DFT results

According to DFT-PBEsol, trigonal Co2Ni7 (No. 162) has a transverse elastic wave velocity in the polycrystal of 3.541 km/s and a Debye temperature from elastic wave velocities of 538.6 K. At the DFT-PBEsol level, CuMoO4 (Cmcm) shows a calculated energy gap of 0.2 eV. According to DFT-HSE06, the (10-11) surface plane of ilmenite-type zinc tin trioxide (No. 148) (13.1 Å film) has a mean nearest-neighbour (NN) spacing of 1.995 Å, a height difference between the highest and lowest nuclei in the film of 12.98 Å and a separation of the closest pair of atoms of 1.893 Å. At the PET-OMAD-S (machine-learned potential) level, tetragonal VRh8 (No. 139) shows a ΔHf of -0.2 eV per atom. At the rVV10 level, the (111) surface plane of cubic Cs2WBr6 (cesium hexabromotungstate(IV)) (No. 225) (12.2 Å film) shows a work function Φ of 4.1 eV. According to DFT-PBEsol, monoclinic Ba2Cu2O3 (No. 12) has a lowest q = 0 optical phonon frequency ν_opt (minus sign if imaginary) of 51.64 cm^-1. At the DFT (LDA) level, Pt substituting for Tl in BaTlAs (P3m1) (1 in 9) (remark: doubtful: it includes the strain energy of another functional's geometry) shows a ΔE_sub of 0.4 eV. At the WC level, monoclinic ordered Pb2CdTe0.5S0.5Se2 (No. 5) shows an enthalpy of mixing ΔH_mix from the Imm2 end members Pb2CdSSe2 and Pb2CdTeSe2 of 0.955 meV atom⁻¹.